DFT results

AgAl3As2Te2 (P-4m2) was studied in DFT-r2SCAN, where its lowest zone-centre optic mode frequency (negative when imaginary) equals 33.29 cm⁻¹, its lattice thermal conductivity (κ_xx + κ_yy + κ_zz)/3 at 300 K equals 3.195 W/(m K), its c-axis component of the lattice thermal conductivity tensor at 300 K equals 1.220 W/(m K) and its average lattice thermal conductivity of the isotopically pure crystal at 300 K equals 3.219 W/(m K). Within DFT-r2SCAN, MgHgZn2Se4 (P-4m2) (biaxial ε_∥ = -4.5%, (001) plane) is found to have a lowest zone-centre optic mode frequency (negative when imaginary) of 18.91 cm⁻¹. Ta4Au (I4/m) (+1% biaxial strain in the (110) plane) was studied in PET-OMAD-S (machine-learned potential), where its lowest zone-centre optic mode frequency (negative when imaginary) equals 92.23 cm⁻¹. Within DFT-r2SCAN, Ba4PCl5 (Immm) is found to have a lowest zone-centre optic mode frequency (negative when imaginary) of 42.41 cm⁻¹, a relative permittivity ε_r (electronic contribution, averaged over directions) of 3.443 and an isotropically averaged refractive index n(λ → ∞) of 1.856.